Simulation summary

Task: estimate the HSE06 result for CaHfO₃ (Ima2).
Answer: magnetic moment 0.00 μB per atom

Q: What does r2SCAN give for CsAu₄ (P6̄m2)?
A: The magnetic moment is 0.00 μB per atom.